Simulation summary

α-AlF3(01-12) with one added AlF3 unit, ligand transfer F* + SiI(CH3)3 → I* + SiF(CH3)3, which hands I to the added Al atom (originally bonded to 5 F), 1.92 nm² cell | r2SCAN+rVV10 (remark: the product has a lower form) | reaction ZPE change, ΔZPE_rxn (separated products minus separated reactants): -0.02 eV
fluorinated monoclinic HfO2(-111), with 18.3 F per nm², surface Hf atom (bonded to 4 F and 4 O; 2.2 Å below the adsorbate-free surface's top heavy atom; one of 2 alike) beside intact adsorbed acetone, coverage 0.76 per nm² | HSE06 ΔSCF on r2SCAN+rVV10 geometries (remark: its lab check passed, but had no case like this; the surface is metastable, as it has a lower form; a bond of the surface opens; less sure for a transition metal in a compound) | Hf 4f7/2 CLS relative to the substrate component: 0.93 eV
amorphous H12Si108 (a-Si:H, 10 at.% H), reaction Si-Si + H2S → Si-SH + H-Si of one molecule with one Si-Si bond, at one 2.29 Å bond picked as typical, with the attacked Si bonded to 1 H and 3 Si, and the leaving Si to 4 Si at angles of 103°, 113° and 123° to the bond, with the molecule beside it, before it reacts | r2SCAN+rVV10 (remark: a learned potential made the glass) | Bader effective charge of the Si being attacked: 0.39 e | Bader charge of the leaving silicon: -0.06 e | partial charge (Bader) on the molecule's S: 0.09 e | Bader charge q(H) of the transferred atom: -0.05 e
Si–Ge oxidation by ClO⁻(aq) in SiGe modeled as the SiH(GeH3)(OH)-GeH3 cluster, microsolvated by 3 additional waters, 1 mol/L etchant, concerted oxidation | PBE0-D3(BJ)/SMD//B3LYP-D4 (remark: this method missed its lab check; only the oxidant's O transfer was searched, and its Cl transfer may be much faster; ωB97M-V's barriers for Ge and SiGe are far above those from measured etch rates) | Gibbs energy of activation at 25 °C taken as the largest increase from the reactants or any preceding minimum: 45.3 kJ/mol | log10 of the Eyring rate constant per bond (s⁻¹) at 25 °C and 1 M etchant: 4.9
cubic Y2O3 [Ia-3, #206], hafnium atom occupying an yttrium lattice site complexed with an aluminum atom occupying an yttrium lattice site, charge 0, spin 1/2, on the Y site with 6 O at a mean 2.28 Å and the Y site with 6 O at a mean 2.28 Å, about C1 symmetry, nucleus: Hf with 6 O at 2.00 to 2.20 Å, part of the defect, 5.19 Å from the atom with the most spin | PBEsol on HSE06 geometries | Voronoi spin population of the atom: 0.004 electrons
one monolayer of PbGeS2 in the SnS structure type, oriented with Ge,S above and Pb,S below, with the ferroelectric distortion removed, cell fully relaxed | r2SCAN+rVV10 (remark: not checked against measurements) | energy measured from that of the polar phase: 168.34 meV per 4-atom cell
Ir [Fm-3m, #225], brittle cleavage along a (111) sheet of V solutes occupying Ir lattice sites, 3.91 V atoms/nm² (1 per 4 primitive in-plane cells), charge-neutral supercell, cleavage plane between atomic layers 2.22 Å apart, V in the crystal prior to cleavage | r2SCAN meta-GGA | Bader charge on V: 1.39 e | shortest vanadium-iridium distance: 2.683 Å | sheet-normal dilatation: 0.00 Å
first intermediate in the aqueous cleavage of the Si-N bond of Si(OH)F2-NHSiH3 (a cluster model of silicon nitride) by F⁻ with NH4⁺, 3 further explicit waters, etchant at 1 mol/L, its parts already together, associative path; at this point: adduct | B3LYP-D4/C-PCM | internuclear distance of the scissile Si–N bond to the leaving group: 1.734 Å
O vacancy close to the interface between Al2O3 and the cation-terminated (001) surface of In0.5Ga0.5As, 2.0 Å into the amorphous Al2O3 from interface 1, the upper cation-terminated (001) face of In0.5Ga0.5As against Al2O3, total charge 0, reaction: the O vacancy + H2 → 2 H on its cations | HISS + transition-state theory with a kT/h prefactor (remark: one path at one site in one model; not checked against measurements) | log10 of the ZPE-corrected forward rate constant in s⁻¹ at 125 °C: 3.7 | log10 of the ZPE-corrected forward rate constant in s⁻¹ at 400 °C: 7.7 | log10 of the reverse-reaction rate per second with zero-point vibrational energy correction, 125 °C: -12.9 | log10 of the reverse-reaction rate per second with zero-point vibrational energy correction, 400 °C: -2.1
C [Fd-3m, #227], substitutional silicon complexed with substitutional nitrogen, charge 0, spin 1/2, about Cs symmetry, nucleus: C with 4 C at 1.53 to 1.54 Å, 3.72 Å from the atom with the most spin, mean of 2 alike | r2SCAN on HSE06 geometries | Voronoi spin population of the atom: 0.011 electrons
amorphous 5:1:3 indium-gallium-zinc oxide, Zn atom (bonded to 4 O; 3.90 Å from the defect) at an O vacancy holding one H (charge +1; as H on metal; the missing O was bonded to 4 In; nearest metals In at 2.0 Å, In at 2.0 Å, In at 2.3 Å, In at 3.6 Å and In at 3.6 Å) | r2SCAN meta-GGA (remark: not checked against measurements; a learned potential made the glass; without the cell's charged background, about 0.2 eV higher per unit of positive charge; with the core hole its sign may differ) | Zn 1s XPS binding energy shift (initial-state approximation) referenced to the mean of all Zn sites in the defect-free film: -0.47 eV | initial-state zinc 1s core-electron binding energy minus that of the same atom without the defect: 0.03 eV
clean ZnO(10-10) surface (wurtzite, B4), reaction ZnEt* → Zn* + Et* (further dissociation; following ZnEt2 → ZnEt* + Et*; the grafted Zn is bonded to one O of the surface), A = 1.34 nm² per surface cell | HSE06-D3(BJ)//r2SCAN+rVV10 (remark: not checked against measurements; a lower path may exist) | Ea: 2.34 eV | energy barrier of the reverse step: 0.11 eV
wurtzite-type Al0.75Y0.25N(0001) capacitor with Hf-terminated HfN(111) electrodes at zero bias, 8 cation layers, cation-ordered alloy with the minority species in zigzag chains, rocksalt-structured HfN strained into lattice match with the film, sharp-interface monodomain model, layers indexed from the interface at the tail of P | r2SCAN+rVV10 (remark: not checked against measurements) | polar cation–anion offset (out of plane, cation plane no. 7): 0.59 Å | polar cation–anion offset (out of plane, cation plane no. 8): 0.57 Å
initially bare α-MoO3(010), after replacing 3.1 O per nm² by S, reaction O(surface) + 1/2 S2(g) → S(surface) + 1/2 O2(g), 1.29 nm² cell | RPBE//r2SCAN+rVV10 (remark: not checked against measurements; the slab may be too thin) | integral reaction energy at this coverage, averaged from zero coverage: 1.66 eV
GaN (hexagonal, P63mc) with 6.25% Sb occupancy on the N site (2.7×10²¹ cm⁻³), regularly spaced neutral dopants, constrained to the pristine r2SCAN cell, no SO coupling | r2SCAN meta-GGA (remark: not checked against measurements) | doping-induced conduction band edge shift (aligned at the host cores): -0.074 eV | unfolded weight at the conduction band edge Ec: 78 % | Sb contribution to the conduction band minimum: 0.9 %
NiCl2(10-14) slab, ligand transfer Cl* + SiI(CH3)3 → I* + SiCl(CH3)3, which hands I to a top Ni atom (originally bonded to 5 Cl), surface area of 1.44 nm² per cell | RPBE//r2SCAN+rVV10 (remark: r2SCAN+rVV10 missed its lab check on barriers) | energy barrier from the adsorbed state: 1.20 eV | energy of the TS referenced to the separated reactants: 1.33 eV | reverse activation energy from the adsorbed products: 0.55 eV